Relaxed structures from a DFT study of these cases:
- an As vacancy with added F near the interface of Al2O3 on cation-terminated In0.5Ga0.5As(001)
- an As vacancy near the interface of Al2O3 on cation-terminated In0.5Ga0.5As(001)

They can include metastable forms and reference structures, such as a clean host or a free molecule. Learned potentials proposed many of the starting structures, and made any amorphous part.

A periodic cell (Al58As47FGa28H2In28O98, charge +2), relaxed in r2SCAN:
262
Lattice="11.849 0 0 0 11.7451 0 0.4268 0.5867 31.418" pbc="T T T"
In 0.471 0.131 0.045
In 6.54 5.646 0.007
Ga 9.108 3.157 0.098
O 7.893 10.623 0.137
Ga 2.665 3.338 0.227
In 11.456 6.622 0.271
In 6.149 0.09 0.455
Ga 8.996 9.303 0.841
Ga 2.92 9.194 0.851
As 4.398 4.771 1.505
As 7.663 1.84 1.659
As 10.27 4.739 1.66
As 7.552 7.492 1.729
As 1.697 1.688 1.813
As 1.563 7.499 1.835
As 10.566 10.814 1.877
As 4.435 10.658 1.999
In 0.071 3.245 3.092
In 5.942 3.306 3.059
Ga 9.044 0.403 3.208
Ga 3.133 6.12 3.165
Ga 8.898 6.106 3.226
In 6.022 8.991 3.252
In 0.104 9.159 3.302
Ga 3.027 0.384 3.379
As 1.717 4.668 4.601
As 7.661 10.57 4.599
As 4.482 1.839 4.704
As 10.332 1.879 4.704
As 7.542 4.662 4.688
As 4.361 7.629 4.718
As 10.316 7.611 4.653
As 1.7 10.598 4.793
In 6.074 0.288 6.085
Ga 3.064 3.269 6.119
In 0.117 6.151 6.059
In 5.994 6.171 6.146
Ga 8.988 9.118 6.094
In 11.911 0.37 6.155
Ga 8.95 3.267 6.165
Ga 3.056 9.126 6.189
As 7.615 1.764 7.623
As 1.679 1.857 7.62
As 4.403 4.706 7.635
As 10.367 4.728 7.597
As 1.673 7.625 7.594
As 7.624 7.655 7.585
As 4.447 10.611 7.597
As 10.322 10.593 7.594
Ga 3.079 0.378 8.991
Ga 3.02 6.17 9.038
Ga 9.007 6.191 9.029
In 6.044 9.136 9.033
In 11.902 9.083 9.013
Ga 8.983 0.31 9.07
In 6.017 3.237 9.075
In 11.941 3.309 9.137
As 1.638 10.649 10.411
As 7.661 4.717 10.503
As 4.461 7.567 10.499
As 7.601 10.593 10.541
As 4.408 1.781 10.555
As 10.36 1.763 10.561
As 10.325 7.659 10.557
As 1.682 4.826 10.655
Ga 3.315 9.382 11.55
In 6.055 0.349 12.015
In 11.942 0.281 12.034
Ga 3.008 3.225 11.989
Ga 8.998 3.258 11.994
In 6.145 6.199 12.013
Ga 8.926 9.104 11.986
In 11.812 6.189 12.112
As 4.558 4.605 13.37
As 4.395 10.502 13.361
As 10.306 10.518 13.433
As 1.656 1.798 13.481
As 7.673 1.808 13.49
As 10.318 4.664 13.6
F 0.718 7.61 13.584
As 7.672 7.619 13.553
Ga 3.004 11.946 14.761
In 6.017 9.13 14.887
Ga 9.01 12.02 14.909
In 6.002 3.109 15.04
In 11.797 3.065 15.058
Ga 9.006 6.135 15.114
In 11.554 8.915 15.058
Ga 3.562 5.756 15.186
As 1.549 10.518 16.129
As 4.575 1.278 16.302
As 1.985 4.338 16.274
As 7.478 10.748 16.313
As 4.519 7.579 16.442
As 7.667 4.501 16.522
As 10.402 1.466 16.59
As 10.381 7.352 16.768
Ga 2.837 9.033 17.531
Ga 8.788 9.089 17.496
Ga 3.196 2.606 17.695
In 6.512 6.416 17.808
Ga 8.914 2.789 18.038
In 0.546 12.034 18.102
O 1.5 7.833 18.201
In 1.62 5.772 18.276
In 6.155 12.077 18.343
O 7.388 8.167 18.401
O 1.649 2.038 18.623
O 4.356 3.345 18.941
O 7.874 1.487 18.952
H 9.658 3.71 19.031
O 2.987 10.097 18.969
O 8.733 10.185 19.116
O 3.364 6.011 19.532
O 4.379 0.75 19.593
Al 0.928 8.399 19.745
O 5.799 10.309 19.697
O 0.8 4.622 19.805
Al 4.63 4.821 19.813
O 6.06 5.867 19.791
Al 7.251 9.307 19.774
O 11.281 9.262 19.822
O 11.675 11.706 20.003
Al 1.189 2.911 20.108
Al 10.14 10.68 20.148
Al 4.073 10.814 20.122
Al 4.432 2.249 20.627
O 11.913 7.09 20.669
Al 8.036 1.494 20.78
O 11.485 2.51 20.813
O 6.313 2.242 20.913
O 2.312 8.355 20.871
O 9.599 0.532 21.119
O 2.647 2.927 21.101
Al 3.145 6.858 21.062
O 7.21 8.228 21.21
Al 0.49 5.537 21.282
O 4.774 4.044 21.392
Al 6.244 6.723 21.377
O 8.595 3.123 21.517
Al 10.9 8.428 21.464
O 9.517 9.663 21.508
Al 11.44 0.857 21.661
O 3.231 10.644 21.772
Al 10.323 3.304 21.948
O 7.367 11.936 21.93
Al 6.779 3.695 21.95
O 2.173 5.67 21.986
O 4.603 6.94 21.983
O 4.344 1.199 22.191
O 10.953 4.951 22.206
O 1.277 0.941 22.387
O 6.961 5.452 22.374
Al 2.175 9.293 22.407
Al 3.098 4.082 22.459
O 9.839 7.436 22.502
O 0.347 9.142 22.495
Al 8.431 8.609 22.562
Al 6.016 1.08 22.657
Al 8.999 11.482 22.823
Al 2.898 12.104 22.831
O 10.877 11.475 23.059
O 11.043 2.337 23.244
O 6.546 2.7 23.386
Al 10.27 6.056 23.499
O 1.614 3.772 23.598
O 2.879 8.103 23.574
O 4.179 4.756 23.717
O 8.529 9.998 23.741
Al 1.074 2.074 23.802
Al 11.852 10.282 23.843
O 8.856 1.187 23.946
Al 3.809 6.563 23.853
O 7.584 7.712 23.872
O 1.843 10.366 24.039
Al 7.258 6.012 24.079
O 8.952 5.198 24.248
O 6.196 0.462 24.4
O 2.821 1.312 24.358
O 11.762 6.382 24.418
Al 7.359 1.778 24.634
Al 1.188 5.127 24.734
O 5.304 6.822 24.736
Al 10.333 1.682 24.898
Al 2.425 8.986 25.057
O 12.113 1.449 25.231
O 2.635 5.971 25.245
Al 8.174 8.952 25.151
O 11.041 9.575 25.231
Al 5.064 4.615 25.254
O 6.815 4.782 25.265
O 6.365 9.553 25.425
O 9.486 7.58 25.561
Al 8.56 4.149 25.717
Al 11.417 7.793 25.704
O 10.262 3.369 25.769
Al 3.704 1.458 25.896
Al 5.414 8.163 25.911
Al 6.088 11.228 25.88
O 4.651 3.009 25.98
O 7.854 2.531 26.094
O 1.265 8.331 26.181
O 3.741 8.76 26.182
O 9.761 0.506 26.271
O 1.055 4.314 26.307
O 4.579 11.803 26.556
O 8.608 9.709 26.732
Al 10.299 10.518 26.711
Al 0.749 1.058 26.85
O 4.547 5.354 26.898
Al 2.637 5.114 27.029
O 11.163 6.58 27.045
O 2.404 1.497 27.132
Al 11.433 3.68 27.09
Al 9.397 6.659 27.065
O 6.605 7.467 27.08
O 12.105 11.183 27.063
O 6.955 12.065 27.219
O 8.755 5.041 27.262
Al 8.477 1.274 27.377
Al 2.613 8.114 27.574
Al 4.874 3.664 27.75
O 11.56 2.085 27.87
O 1.936 6.471 27.973
Al 5.622 6.331 28.119
Al 7.648 8.832 28.063
O 3.118 3.818 28.215
O 10.836 9.455 28.217
Al 12.127 6.221 28.447
O 4.189 7.575 28.373
Al 5.424 12.115 28.371
O 4.926 2.099 28.491
O 6.293 4.612 28.47
O 8.884 7.462 28.484
O 6.077 9.709 28.453
O 8.846 2.662 28.558
Al 12.219 10.43 28.625
Al 8.039 4.217 28.724
O 11.765 4.511 28.684
O 1.969 9.534 28.674
Al 3.092 1.96 28.766
O 9.245 12.041 28.816
Al 10.543 1.442 29.224
O 3.719 11.91 29.156
Al 5.196 8.566 29.427
Al 10.012 8.48 29.472
O 8.45 9.495 29.553
O 6.186 7.112 29.74
O 11.45 7.191 29.684
O 11.751 11.795 29.715
Al 3.027 10.476 29.756
Al 8.083 11.158 29.794
O 6.528 12.03 29.84
O 1.734 2.154 29.928
Al 0.645 3.556 30.021
O 8.336 4.759 30.437
O 10.901 2.699 30.576
O 4.176 9.378 30.581
H 4.146 3.295 30.685
O 1.49 4.679 31.069
O 10.489 8.831 31.19
O 2.135 10.785 31.241

A periodic cell (Al58As47FGa28H2In28O98), relaxed in r2SCAN:
262
Lattice="11.849 0 0 0 11.7451 0 0.4268 0.5867 31.418" pbc="T T T"
In 6.534 5.643 0.027
In 0.473 0.126 0.064
Ga 9.106 3.15 0.107
O 7.882 10.609 0.136
Ga 2.668 3.331 0.253
In 11.435 6.631 0.285
In 6.144 0.085 0.459
Ga 2.923 9.197 0.868
Ga 8.985 9.297 0.859
As 4.388 4.773 1.532
As 7.652 1.841 1.671
As 10.26 4.739 1.675
As 1.684 1.693 1.837
As 7.539 7.495 1.756
As 1.549 7.512 1.852
As 10.554 10.811 1.893
As 4.43 10.667 2.02
In 0.062 3.255 3.134
In 5.935 3.309 3.099
Ga 9.034 0.406 3.237
Ga 3.112 6.125 3.201
Ga 8.889 6.111 3.261
In 6.011 9 3.294
In 0.095 9.17 3.346
Ga 3.015 0.39 3.414
As 1.699 4.681 4.647
As 7.645 10.585 4.634
As 4.464 1.848 4.742
As 10.316 1.887 4.732
As 7.524 4.677 4.724
As 4.337 7.642 4.746
As 10.306 7.617 4.689
As 1.683 10.619 4.835
In 6.053 0.298 6.143
In 0.102 6.169 6.133
Ga 8.972 9.129 6.141
In 11.901 0.402 6.222
Ga 3.046 3.279 6.183
Ga 8.941 3.282 6.211
In 5.964 6.185 6.198
Ga 3.031 9.135 6.244
As 7.598 7.674 7.618
As 4.42 10.624 7.647
As 10.314 10.603 7.63
As 7.598 1.786 7.66
As 1.649 1.899 7.698
As 4.371 4.729 7.691
As 10.343 4.74 7.652
As 1.659 7.644 7.66
Ga 8.975 0.328 9.112
Ga 3.048 0.393 9.065
In 6.002 3.262 9.132
Ga 2.973 6.167 9.149
Ga 8.985 6.218 9.094
In 6.024 9.146 9.094
In 11.862 9.084 9.097
In 11.944 3.398 9.261
As 1.615 10.654 10.483
As 4.369 1.828 10.595
As 10.356 1.778 10.591
As 7.63 4.743 10.564
As 4.465 7.571 10.559
As 10.325 7.622 10.615
As 7.585 10.62 10.572
As 1.587 4.965 10.815
Ga 3.303 9.372 11.629
In 6.04 0.393 12.038
Ga 2.989 3.323 12.037
Ga 9.014 3.287 12.033
Ga 8.951 9.126 11.995
In 11.904 0.3 12.119
In 6.096 6.175 12.138
In 11.961 6.616 12.509
As 4.426 10.531 13.39
As 1.665 1.836 13.5
As 7.671 1.826 13.505
As 4.492 4.625 13.514
As 10.402 4.694 13.545
As 10.318 10.486 13.51
As 7.718 7.612 13.592
F 2.376 7.201 14.036
In 11.836 8.614 14.665
Ga 3.001 11.967 14.775
Ga 9.021 0.288 14.899
In 6.022 9.104 14.902
In 5.981 3.119 15.041
In 11.932 3.234 15.104
Ga 3.275 6 15.109
Ga 9.032 6.012 15.108
As 1.501 10.495 16.034
As 4.475 1.399 16.336
As 7.48 10.758 16.301
As 10.397 1.576 16.499
As 7.643 4.49 16.549
As 1.793 4.674 16.52
As 4.578 7.576 16.468
As 10.412 7.421 16.655
Ga 2.872 9.032 17.368
Ga 8.8 9.105 17.485
Ga 3.074 2.857 17.636
In 6.489 6.412 17.827
In 0.453 0.385 17.96
Ga 8.902 2.795 18.017
O 1.55 7.96 18.158
In 6.102 0.362 18.28
In 0.474 6.17 18.297
O 7.449 8.135 18.399
O 1.629 2.042 18.575
O 7.866 1.473 18.926
O 4.354 3.3 18.936
H 9.664 3.684 19.035
O 2.793 10.04 19.04
O 8.766 10.169 19.106
O 3.404 5.999 19.497
O 4.362 0.677 19.597
Al 1.372 8.968 19.571
O 0.746 4.586 19.744
O 5.737 10.212 19.651
Al 4.606 4.81 19.776
O 6.103 5.798 19.804
Al 7.25 9.281 19.751
O 11.521 9.311 19.823
O 11.675 11.742 19.915
Al 1.17 2.912 20.049
Al 10.212 10.622 20.112
Al 4.047 10.762 20.117
O 11.817 6.932 20.463
Al 4.401 2.223 20.572
Al 8.041 1.457 20.744
O 11.491 2.474 20.818
O 6.303 2.187 20.897
O 2.304 8.31 20.926
Al 3.129 6.794 20.977
O 9.606 0.471 21.106
O 2.622 2.907 21.072
Al 0.494 5.479 21.23
O 7.221 8.197 21.192
Al 11.034 8.316 21.325
O 4.778 4.003 21.369
Al 6.228 6.699 21.362
O 9.617 9.516 21.394
O 8.597 3.078 21.499
Al 11.459 0.812 21.602
O 3.214 10.604 21.776
Al 10.327 3.262 21.94
Al 6.739 3.674 21.905
O 7.376 11.91 21.918
O 2.156 5.641 21.973
O 4.578 6.915 21.978
O 4.333 1.182 22.172
O 10.993 4.887 22.221
O 1.275 0.904 22.376
Al 3.1 4.058 22.423
O 6.958 5.423 22.36
O 9.925 7.371 22.465
Al 8.525 8.537 22.489
O 0.368 9.029 22.511
Al 2.186 9.231 22.452
Al 6.015 1.074 22.608
Al 9.012 11.481 22.802
Al 2.899 12.086 22.811
O 10.896 11.422 23.01
O 11.039 2.314 23.26
O 6.552 2.683 23.357
Al 10.316 6.005 23.477
O 1.636 3.729 23.599
O 2.907 8.084 23.623
O 4.186 4.737 23.688
O 8.585 9.949 23.661
Al 1.062 2.043 23.782
Al 3.834 6.544 23.788
O 7.63 7.675 23.828
Al 11.836 10.206 23.804
O 8.868 1.151 23.951
Al 7.31 5.973 24.041
O 1.822 10.318 24.052
O 8.984 5.162 24.238
O 2.822 1.269 24.352
O 11.781 6.342 24.438
O 6.2 12.192 24.376
Al 7.361 1.765 24.601
Al 1.214 5.088 24.723
O 5.302 6.793 24.731
Al 10.34 1.672 24.903
Al 8.199 8.93 25.092
Al 2.428 8.965 25.086
O 12.118 1.434 25.233
Al 5.063 4.651 25.239
O 2.659 5.926 25.247
O 11.048 9.545 25.23
O 6.827 4.777 25.251
O 6.376 9.534 25.388
O 9.494 7.557 25.556
Al 8.562 4.132 25.714
Al 11.426 7.755 25.699
O 10.262 3.349 25.789
Al 3.715 1.456 25.877
Al 5.418 8.146 25.886
Al 6.1 11.215 25.855
O 4.647 3.023 25.965
O 7.855 2.509 26.068
O 1.268 8.303 26.206
O 3.751 8.745 26.212
O 9.773 0.49 26.278
O 1.06 4.293 26.309
O 4.595 11.799 26.54
O 8.611 9.694 26.691
Al 10.309 10.496 26.694
Al 0.762 1.04 26.843
O 4.555 5.357 26.909
Al 2.641 5.1 27.019
O 2.417 1.486 27.122
Al 11.444 3.661 27.094
Al 9.396 6.646 27.061
O 11.161 6.562 27.057
O 6.586 7.467 27.085
O 12.119 11.166 27.065
O 6.968 12.041 27.209
O 8.745 5.035 27.259
Al 8.481 1.267 27.37
Al 2.618 8.092 27.596
Al 4.88 3.659 27.736
O 11.573 2.064 27.874
O 1.937 6.448 27.983
Al 7.641 8.835 28.032
Al 5.614 6.329 28.133
O 3.125 3.806 28.211
O 10.832 9.45 28.216
O 4.179 7.559 28.416
O 6.065 9.71 28.441
Al 5.431 12.098 28.354
O 4.935 2.087 28.472
O 8.825 2.66 28.542
O 6.288 4.609 28.481
Al 12.127 6.207 28.457
O 8.876 7.461 28.47
Al 12.222 10.414 28.627
Al 8.033 4.215 28.726
O 11.768 4.494 28.69
O 1.97 9.519 28.694
Al 3.1 1.952 28.756
O 9.248 12.046 28.827
O 3.724 11.898 29.145
Al 10.567 1.416 29.23
Al 5.203 8.566 29.437
Al 9.998 8.476 29.465
O 8.441 9.499 29.523
O 11.446 7.186 29.69
O 11.76 11.775 29.725
O 6.197 7.115 29.751
Al 3.033 10.472 29.765
Al 8.082 11.158 29.793
O 6.526 12.025 29.838
O 1.741 2.137 29.924
Al 0.653 3.54 30.026
O 8.339 4.755 30.44
O 10.903 2.683 30.576
O 4.189 9.384 30.596
H 4.145 3.281 30.705
O 1.496 4.663 31.073
O 10.463 8.827 31.186
O 2.146 10.79 31.25

A periodic cell (Al58As47FGa28H2In28O98, charge +1, net moment 1 μB), relaxed in r2SCAN:
262
Lattice="11.849 0 0 0 11.7451 0 0.4268 0.5867 31.418" pbc="T T T"
In 6.54 5.643 0.013
In 0.473 0.131 0.051
Ga 9.107 3.153 0.099
O 7.888 10.617 0.137
Ga 2.668 3.334 0.235
In 11.452 6.619 0.274
In 6.146 0.086 0.458
Ga 8.991 9.297 0.845
Ga 2.919 9.193 0.855
As 4.397 4.766 1.511
As 7.662 1.837 1.66
As 10.268 4.733 1.663
As 7.547 7.488 1.736
As 1.695 1.687 1.819
As 1.56 7.497 1.836
As 10.563 10.808 1.878
As 4.433 10.655 2.005
In 0.066 3.24 3.106
In 5.941 3.3 3.071
Ga 9.04 0.396 3.215
Ga 3.126 6.112 3.174
Ga 8.895 6.101 3.235
In 6.017 8.986 3.267
In 0.099 9.153 3.312
Ga 3.023 0.379 3.389
As 1.713 4.662 4.612
As 7.657 10.565 4.606
As 4.479 1.832 4.713
As 10.327 1.87 4.71
As 7.538 4.657 4.695
As 4.354 7.62 4.723
As 10.312 7.603 4.661
As 1.695 10.592 4.797
In 6.067 0.279 6.104
Ga 3.06 3.26 6.137
In 0.111 6.144 6.078
Ga 8.981 9.109 6.109
In 11.905 0.361 6.171
Ga 8.945 3.257 6.178
In 5.985 6.161 6.161
Ga 3.048 9.116 6.201
As 1.676 1.844 7.63
As 7.61 1.756 7.632
As 4.398 4.696 7.649
As 10.361 4.716 7.605
As 1.664 7.621 7.606
As 7.613 7.648 7.592
As 4.441 10.594 7.606
As 10.318 10.581 7.604
Ga 3.072 0.358 9.011
Ga 8.995 6.18 9.04
In 11.891 9.071 9.043
Ga 8.979 0.299 9.087
In 6.014 3.225 9.1
Ga 3.013 6.166 9.057
In 6.035 9.122 9.059
In 11.937 3.298 9.153
As 1.632 10.633 10.433
As 7.661 4.707 10.516
As 4.459 7.551 10.517
As 10.358 1.75 10.57
As 4.405 1.759 10.56
As 10.31 7.636 10.564
As 7.598 10.582 10.553
As 1.683 4.807 10.657
Ga 3.305 9.358 11.586
In 6.058 0.343 12.037
Ga 3.046 3.234 12.009
Ga 8.999 3.245 12.014
In 6.11 6.14 12.048
Ga 8.914 9.082 12.008
In 11.942 0.278 12.062
In 11.815 6.172 12.119
As 4.514 4.612 13.425
As 4.398 10.497 13.375
As 10.293 10.514 13.439
As 1.649 1.814 13.486
As 7.655 1.821 13.51
F 0.646 7.72 13.468
As 10.327 4.649 13.616
As 7.636 7.61 13.56
Ga 3.156 6.102 14.833
Ga 2.995 11.953 14.756
Ga 9 0.28 14.903
In 5.973 9.099 14.941
In 5.962 3.144 15.049
In 11.838 3.109 15.13
Ga 8.995 6.132 15.105
In 11.569 8.928 15.057
As 1.563 10.514 16.136
As 2.052 4.368 16.22
As 4.57 1.28 16.303
As 7.478 10.737 16.304
As 4.468 7.524 16.426
As 7.657 4.505 16.526
As 10.398 1.465 16.579
As 10.386 7.352 16.75
Ga 2.876 9.027 17.528
Ga 8.79 9.081 17.486
Ga 3.186 2.645 17.657
In 6.47 6.433 17.778
Ga 8.909 2.791 18.02
In 0.548 12.046 18.082
In 1.628 5.771 18.228
O 1.513 7.835 18.198
In 6.154 12.067 18.321
O 7.403 8.152 18.402
O 1.657 2.042 18.616
O 7.87 1.486 18.946
O 4.355 3.335 18.94
H 9.66 3.693 19.029
O 2.968 10.086 18.986
O 8.739 10.177 19.117
O 3.365 6.004 19.528
O 4.393 0.736 19.602
Al 0.948 8.409 19.735
O 5.796 10.29 19.692
O 0.813 4.631 19.79
Al 4.635 4.818 19.796
O 6.064 5.866 19.785
Al 7.253 9.298 19.76
O 11.294 9.264 19.825
O 11.681 11.705 19.994
Al 1.198 2.921 20.09
Al 10.147 10.677 20.136
Al 4.076 10.803 20.116
Al 4.433 2.249 20.607
O 11.927 7.1 20.672
Al 8.042 1.494 20.766
O 11.5 2.511 20.813
O 6.318 2.24 20.915
O 2.322 8.353 20.881
Al 3.153 6.854 21.049
O 9.607 0.535 21.113
O 2.648 2.929 21.097
O 7.219 8.228 21.208
Al 0.503 5.541 21.263
O 4.782 4.048 21.383
Al 6.248 6.723 21.362
O 8.602 3.124 21.512
Al 10.914 8.432 21.46
O 9.531 9.672 21.513
Al 11.453 0.849 21.637
O 3.24 10.647 21.781
Al 10.332 3.304 21.938
Al 6.78 3.7 21.938
O 7.376 11.94 21.927
O 2.182 5.672 21.988
O 4.608 6.942 21.983
O 4.348 1.217 22.192
O 10.966 4.953 22.193
O 1.28 0.94 22.386
Al 3.108 4.082 22.449
O 6.97 5.456 22.366
Al 2.183 9.295 22.41
O 9.848 7.44 22.5
O 0.355 9.145 22.501
Al 6.024 1.094 22.638
Al 8.438 8.612 22.555
Al 9.009 11.482 22.81
Al 2.907 12.116 22.822
O 10.887 11.485 23.058
O 11.048 2.356 23.251
O 6.556 2.71 23.381
Al 10.286 6.052 23.482
O 1.625 3.772 23.597
O 2.886 8.108 23.582
O 4.187 4.759 23.71
O 8.533 10 23.739
Al 1.072 2.077 23.793
Al 3.814 6.566 23.835
Al 11.858 10.288 23.842
O 8.864 1.184 23.944
O 7.589 7.713 23.872
Al 7.281 6.009 24.065
O 1.845 10.366 24.051
O 8.968 5.199 24.243
O 6.199 0.47 24.392
O 2.825 1.314 24.356
O 11.767 6.381 24.417
Al 7.367 1.782 24.621
Al 1.195 5.126 24.728
O 5.298 6.82 24.74
Al 10.34 1.685 24.891
Al 2.428 8.987 25.061
Al 8.178 8.956 25.146
O 12.118 1.45 25.229
O 2.641 5.968 25.243
O 11.046 9.579 25.231
Al 5.07 4.639 25.25
O 6.825 4.794 25.261
O 6.366 9.558 25.424
O 9.489 7.586 25.565
Al 8.565 4.151 25.714
Al 11.419 7.793 25.701
O 10.264 3.369 25.775
Al 3.711 1.469 25.888
Al 5.415 8.165 25.906
Al 6.093 11.238 25.87
O 4.654 3.025 25.976
O 7.857 2.533 26.084
O 1.267 8.33 26.185
O 3.744 8.763 26.191
O 9.767 0.509 26.272
O 1.058 4.317 26.305
O 4.587 11.813 26.552
O 8.611 9.713 26.729
Al 10.303 10.52 26.706
Al 0.757 1.06 26.845
O 4.55 5.364 26.902
Al 2.64 5.117 27.023
O 11.165 6.581 27.045
O 2.411 1.502 27.128
Al 11.438 3.679 27.089
Al 9.399 6.662 27.065
O 6.602 7.474 27.083
O 12.112 11.186 27.063
O 6.961 12.066 27.216
O 8.756 5.046 27.26
Al 8.481 1.28 27.373
Al 2.617 8.115 27.578
Al 4.877 3.67 27.745
O 11.567 2.084 27.87
O 1.939 6.471 27.973
Al 5.622 6.336 28.123
Al 7.65 8.838 28.06
O 3.122 3.822 28.212
O 10.84 9.458 28.216
Al 12.131 6.222 28.446
O 4.188 7.578 28.384
Al 5.43 12.12 28.366
O 4.93 2.104 28.486
O 6.294 4.618 28.47
O 8.885 7.465 28.482
O 6.08 9.714 28.458
O 8.841 2.667 28.55
Al 12.224 10.43 28.623
Al 8.04 4.222 28.722
O 11.769 4.511 28.683
O 1.973 9.536 28.678
Al 3.096 1.965 28.762
O 9.248 12.048 28.819
Al 10.555 1.436 29.224
O 3.724 11.913 29.153
Al 5.2 8.569 29.433
Al 10.014 8.482 29.47
O 8.455 9.501 29.547
O 6.189 7.115 29.745
O 11.454 7.193 29.683
O 11.757 11.792 29.717
Al 3.033 10.48 29.758
Al 8.085 11.163 29.793
O 6.531 12.037 29.839
O 1.736 2.151 29.923
Al 0.649 3.555 30.021
O 8.339 4.759 30.436
O 10.904 2.696 30.573
O 4.181 9.383 30.585
H 4.143 3.285 30.687
O 1.495 4.676 31.069
O 10.484 8.826 31.19
O 2.139 10.788 31.242
